DFT results

Crystal  Symmetry  Case  Theory  Remark  Seebeck coefficient α for a doping density of 1e+18/cm³ at room temperature [μV K⁻¹]  Seebeck coefficient α for a doping density of 1e+19/cm³ at room temperature [μV K⁻¹]  Seebeck coefficient α for a doping density of 1e+20/cm³ at room temperature [μV K⁻¹]  Seebeck coefficient α for a doping density of 1e+21/cm³ at room temperature [μV K⁻¹]
Sr4BiSbO  I4mm  holes  r2SCAN with spin–orbit coupling  The undoped crystal's own electrons and holes change the coefficient by 10 μV/K or more up to 10¹⁸ per cm³ at 900 K, and the second set's often at heavier doping and lower temperature too. Those values hang on the gap, and on giving electrons and holes the same relaxation time. r2SCAN usually makes a gap too narrow. HSE06 gives these bands a gap of 1.11 eV  406  220  86  21